Calculated properties

the gas-phase dissociative ionization e⁻ + MoCl(NCMe)2 → Mo(NCMe)2⁺ (rearranged) + Cl + 2 e⁻ (NCMe: acetonitrile) was studied in r2SCAN-D4//ωB97X-D3(BJ) (remark: not checked against measurements), where its thermochemical threshold energy at 0 K equals 10.22 eV.

AFE Pbca ZrO2 containing substitutional N (3.12% of anion sites) and compensating O vacancies (1.56% of O sites) (pseudomorphic to the polar phase's (001) plane biaxially strained by -2%, adopting its own minimum-energy orientation, Zr32O61N2 cell) was studied in r²SCAN (remark: not checked against measurements), where its shortest edge of the pseudocubic cell equals 4.973 Å, its middle edge of the pseudocubic cell equals 5.176 Å and its longest edge of the pseudocubic cell equals 5.281 Å.

Within HSE06 ΔSCF on r2SCAN geometries, an In atom (neighbours O at 2.08, 2.10, 2.13, 2.19, 2.35 and 2.36 Å; nearest metal Ga at 3.16 Å) in amorphous In-Ga oxide (In:Ga = 2:1) (defect-free, quenched sample 4) (remark: not checked against measurements; a learned potential made the glass) is found to have a core-level In 3d binding-energy shift (relative to its element's mean in the defect-free film) of -0.26 eV.

Within HSE06 on r2SCAN geometries, an In atom (bonded to 5 O and 1 H; to 5 O without the defect; 2.01 Å from the defect) at interstitial H (charge -1; as H on metal; nearest metals Zn at 1.6 Å, In at 2.0 Å, Zn at 2.7 Å, Zn at 2.8 Å and Zn at 3.1 Å) in non-crystalline In–Ga–Zn oxide with [In]:[Ga]:[Zn] = 4:2:3 (remark: such values missed their lab check, which had only other elements; a learned potential made the glass; usually not the lowest form at this charge; includes a lasting rearrangement of the glass) is found to have a quadrupole coupling C_Q of ¹¹⁵In of -135 MHz.

Bi on Ga's site in zinc-blende GaAs (F-43m) (net spin 0 μB at charge +2 and 1 μB at charge +1) was studied in HISS (remark: such values missed their lab check), where its emission width at 0 K (electron capture at charge +2) equals 0.14 eV and its emission width at 0 K (hole capture at charge +1) equals 0.13 eV.

An O atom (bonded to 1 In and 2 Ga at 1.85 to 2.17 Å) in non-crystalline In–Ga–Zn oxide with [In]:[Ga]:[Zn] = 3:2:1 (melt-quench model no. 7, without defects) was studied in r2SCAN with semicore states (remark: such values missed their lab check; a learned potential made the glass), where its quadrupole coupling C_Q of ¹⁷O equals 5.38 MHz.

A defect pair of Y on the Zr site and Y on the Zr site in ordered Hf0.5Zr0.5O2 (Pc, monoclinic) (polar orthorhombic phase, Hf and Zr in alternate (001) planes, charge -1, spin 1/2, about C1 symmetry, nucleus: O with 2 Hf at 2.09 to 2.12 Å and 1 Zr at 2.22 Å, 2.71 Å from the atom with the most spin) was studied in PBEsol on HSE06 geometries (remark: this charge is never the stable one), where its isotropic ¹⁷O hyperfine coupling a equals -6.21 MHz, its axial ¹⁷O hyperfine coupling b (A∥ = a + 2b) equals -13.3 MHz, its quadrupole coupling eQVzz/h of ¹⁷O equals 0.85 MHz and its net spin on the atom (in its Voronoi cell) equals 0.085 electrons.

Within HISS, a defect pair of Ba on the Hf site and the O vacancy in monoclinic HfO2 (P21/c, monoclinic) (O site with 3 Hf ligands, mean bond length 2.08 Å, net spin moment 0 μB when the charge is -2 and 1 μB when it is -3) (remark: such barriers missed their lab check, and real ones can be far lower) is found to have a classical capture barrier from the configuration-coordinate curves (electron capture at charge -2) of 0.12 eV and a Marcus capture barrier (electron capture at charge -2) of 0.12 eV.

The reaction GaCH3(g) → GaCH3* (adsorption of a growth species) on clean AlAs(001) in its c(4×4)-β reconstruction (A_cell = 1.28 nm²) was studied in r2SCAN+rVV10 (remark: a bond of the slab itself opens; its k-points omit Γ, so the gap may be too wide), where its highest occupied level of the slab (before adsorption, relative to vacuum) equals -5.33 eV, its lowest unoccupied level of the slab (before adsorption, relative to vacuum) equals -4.16 eV, its highest occupied level of the slab (with the molecule adsorbed, relative to vacuum) equals -4.94 eV and its lowest unoccupied level of the slab (with the molecule adsorbed, relative to vacuum) equals -4.13 eV.

Within r2SCAN+rVV10 on r2SCAN geometries, mode I cleavage on (110) in HfSi2 (Cmcm, orthorhombic) (C49 (axes c < a < b), 0.70 Å gap between the separated planes, Si outermost on each side) (remark: not checked against measurements; r2SCAN probably overstates the clean faces' magnetism; may depend on the slab's thickness; the slab may have begun to change phase, so it may depend on the thickness) is found to have a relaxed work of separation (both faces together, in the 1×1 cell) of 4.25 J/m².

Within HSE06-D3(BJ)//r2SCAN+rVV10, the reaction CuCl(PMe3)2* + H* (on O) → Cu vacancy holding 1 H + CuCl(PMe3)2(g) at a top Cu atom (originally bonded to 1 O) on Cu2O(111) at zero adsorbate coverage (1.24 nm² slab cell) (remark: not checked against measurements; a state may be metastable; its electronic state is in doubt) is found to have a desorption energy of the etch product of 3.54 eV.

Cleavage along a (100) plane doped with Ir at Ti sites in NTi (Fm-3m, cubic) (2.79 Ir/nm² (1 per 4 in-plane primitive cells), charge-neutral cell, cleavage between planes 2.12 Å apart, Ti and N outermost on both faces, Ir on the relaxed post-cleavage surface) was studied in r²SCAN (remark: may depend on the slab's thickness), where its work function (of the face with Ir) equals 3.80 eV.

The etch reaction FeCl2(s) + NH3(g) → FeCl2(NH3)(g) of bulk solid FeCl2 (C2/m) was studied in rev-vdW-DF2//r2SCAN+rVV10 (remark: only r2SCAN+rVV10 has a lab check's verdict), where its overall reaction energy per atom removed equals 0.71 eV.

*CH2CN → *CHCN + *H on the Al/Ru-terminated RuAl(110) facet was studied in rev-vdW-DF2 (remark: this method missed its lab check), where its activation barrier from the adsorbed reactant equals 0.86 eV.

Within HSE06 on r2SCAN geometries, InGaZnO4:V (R3m, 11.1% substitution on the In site, [V] = 1.4×10²¹ cm⁻³) (gallium and zinc occupying different crystal layers, neutral dopant superlattice, r2SCAN cell parameters of the undoped host, site symmetry m (Cs), SOC excluded) (remark: not checked against measurements; another form is close in energy, and other methods may prefer it; the relaxation didn't fully converge) is found to have a mean energy of the minority-spin V d level in the conduction band (above the valence band edge) of 5.43 eV, a bottom of the minority-spin V d level in the conduction band (above the valence band edge) of 5.33 eV, a top of the minority-spin V d level in the conduction band (above the valence band edge) of 5.50 eV, a filling of the minority-spin V d level in the conduction band of 0.0 % and a share on V of the minority-spin V d level in the conduction band of 79 %.

Within PBEsol with a finer k-mesh on r2SCAN+rVV10 geometries, a shorted capacitor of tetragonal (P42/nmc) ZrO2 (100) between RuAl(110) electrodes (8 cation planes thick, clamped to the polar phase's lattice, pseudocubic indices, fourfold axis in the plane along the polar phase's long axis, CsCl-type RuAl strained to fit the film, abrupt single-domain model) (remark: the same calculation in HSE06 missed its lab check) is found to have an electron barrier (mean of both interfaces) of 0.92 eV and a hole barrier (mean of both interfaces) of 3.12 eV.

Within r2SCAN-D4//ωB97X-D3(BJ), the gas-phase ion-pair formation e⁻ + CoH(iPr-amd) → Co(iPr-amd)⁺ + H⁻ + e⁻ (iPr-amd: N,N'-diisopropylacetamidinato) (remark: not checked against measurements) is found to have a thermochemical threshold energy at 0 K of 8.08 eV.

solid Bi(C15H39N4Si3) (C15H39N4Si3 has SMILES C[Si](C)(C)[N-]CCN(CC[N-][Si](C)(C)C)CC[N-][Si](C)(C)C) (R-3 molecular crystal with 2 formula units in the primitive unit cell) was studied in PBE0-D4//rev-vdW-DF2 (remark: the same calculation in rev-vdW-DF2 missed its lab check on differences between like compounds; melting and decomposition are ignored; this method overstates metal-organics' vapor pressures, on average over tenfold), where its log10 of the vapor pressure in Pa (25 °C) equals -2.1, its log10 of the vapor pressure in Pa (100 °C) equals 2.1, its log10 of the vapor pressure in Pa (150 °C) equals 4.1, its log10 of the vapor pressure in Pa (200 °C) equals 5.6 and its sublimation temperature at a vapor pressure of 1 Torr equals 373 K.

Within harmonic transition-state theory on r2SCAN+rVV10//rev-vdW-DF2, the dissociation of adsorbed CH3OH into adsorbed CH2OH and H on F-precovered Ru(0001) (11.8 F atoms per nm²) (slab cell with a surface area of 1.02 nm²) (remark: the same calculation in rev-vdW-DF2 missed its lab check on clean surfaces' barriers; the layer rearranges into a higher form than its reference, and a lower one may exist; the barrier may be too high, as the path starts above the reactants' lowest state) is found to have a log10 of the backward rate constant in s⁻¹ (300 °C, per site at unit coverages) of 11.8.

Within RPBE ΔSCF on r2SCAN+rVV10 geometries, a B atom (in B2H5; bonded to 4 H and B) of the adsorbed product of the step B2H6 → H* + B2H5* (B2H6 dissociates at its B-H bond) on bare (110)-oriented molybdenum surface (at a coverage of 0.89/nm²) (remark: not checked against measurements; the product may have lower forms) is found to have a core-level B 1s binding-energy shift (relative to B bonded to 4 H and B in gaseous B2H6, after adding the adsorbate-free surface's work function) of -3.75 eV.

Within r2SCAN+rVV10, the reaction Te-O + NH3 → Te-NH2 + H-O of one molecule with one Te-O bond in TeO2 in the amorphous state (prior to gas exposure, at one typical 1.99 Å bond between the Te to be attacked (bound to 4 O) and the leaving O (bound to 2 Te, bond angle 123°)) (remark: a learned potential made the glass) is found to have a Bader charge of the attacked Te of 2.26 e and a Bader charge of the leaving O of -1.19 e.

Within ωB97X-D3(BJ), gas-phase [Ni(tmeda)Cl2] + O ⟶ [Ni(CH3N(CH3)CH2CHN(CH3)CH3)Cl2] + OH (tmeda: tetramethylethylenediamine) (remark: spin-contaminated) is found to have a reaction entropy at 298 K and 1 bar of 40.8 J/(mol K) and a zero-point contribution to the reaction enthalpy of -14.4 kJ/mol.

the reactant complex of the gas-phase oxidative addition Ir(Me-amd)(CO) + CH3OH → IrH(Me-amd)(CH3O)(CO) (Me-amd = N,N'-dimethylacetamidinate) (singlet; Me-amd: N,N'-dimethylacetamidinate) was studied in r2SCAN-D4//ωB97X-D3(BJ) (remark: not checked against measurements), where its enthalpy at 298 K relative to the separated reactants equals -115.3 kJ/mol.

Ni on the Ti site in anatase O2Ti (charge +2, spin 1, about C2 symmetry, nucleus: Ti with 6 O at 1.81 to 2.16 Å, 2.16 Å from the atom with the most spin, mean of 2 alike) was studied in HSE (remark: not checked against measurements; a lower, rearranged state exists), where its quadrupole coupling eQVzz/h of ⁴⁷Ti equals 31.4 MHz and its field-gradient asymmetry η equals 0.10.